Computed values

Al7Zn2(10-10) slab in P-31m, No. 162, 8.5 Å thin film by r²SCAN+D3(BJ) -> work function 3.89 eV
Sn3AuNi(100) slab in P2_1/c, No. 14, 13.1 Å thin film by LDA -> work function 4.59 eV
Nb2TiZrN4(11-20) slab in P3m1, No. 156, 6.0 Å thin film by MS-B86bl -> work function 3.53 eV
In3AgAu2YCa2(010) slab in Amm2, No. 38, 13.5 Å thin film by MGGAC -> work function 3.21 eV
AgAu3Sc2(110) slab in P4mm, No. 99, 12.4 Å thin film by r²SCAN+SOC -> work function 4.23 eV
Ti3Zr2Ge4(100) slab in P2_1/c, No. 14, 13.0 Å thin film by r2SCAN -> work function 4.78 eV
Mo8TaTi3(001) slab in Immm, No. 71, 4.8 Å thin film by r²SCAN+SOC -> work function 3.81 eV
SnAsSe3 in P6_3mc, No. 186, 2D sheet, 3-layer stack by LDA (remark: doubtful) -> work function 5.08 eV
Co2PdSi2 in P4/mbm, (100) surface, 6.6 Å film by HSE06 (remark: doubtful) -> work function 4.76 eV
InV4C2Sb(11-20) slab in P-6m2, No. 187, 6.1 Å thin film by r2SCAN -> work function 4.12 eV
Ag5Pt, thin film exposing the (10-10) face, t_film ≈ 13 Å, surface ∥ parent {11-20}_hex by PBEsol -> work function 4.45 eV
Ti3S(110) slab in Cmcm, No. 63, 9.4 Å thin film by TM -> work function 3.39 eV
Y8Zn2In in C2/m, (110) surface, 4.8 Å film by PBEsol -> work function 3.06 eV
FeB-type ZrGe(110) slab, 3.4 Å thin film by r2SCAN -> work function 3.72 eV
SnAg5(100) slab in C2/m, No. 12, 9.5 Å thin film by mBEEF -> work function 4.52 eV
AlHf8(110) slab in I4/mmm, No. 139, 13.2 Å thin film by r2SCAN -> work function 4.07 eV
LiSrZnF6 in P312, (11-20) surface, 10.3 Å film by PBEsol -> work function 8.56 eV
CuAu2Pd2(110) slab in C2/m, No. 12, 14.1 Å thin film by r2SCAN -> work function 4.85 eV
NbCaB4(11-20) slab in P6/mmm, No. 191, 4.6 Å thin film by HSE12s -> work function 3.60 eV
AlInZr2(110) slab in P4/mmm, No. 123, 8.6 Å thin film by HSE06 -> work function 3.83 eV
SnCoHf2(100) slab in P2_1/m, No. 11, 5.4 Å thin film by HSE06 -> work function 4.21 eV
PtY3(100) slab in Pnma, No. 62, 7.0 Å thin film by r2SCAN -> work function 2.48 eV
FeCo4Pt, (10-10) film, about 10 Å thick, with Ni for the outermost Co by PBEsol -> work function 4.48 eV
MoTa2(110) slab in I4/mmm, No. 139, 9.1 Å thin film by PBEsol -> work function 4.72 eV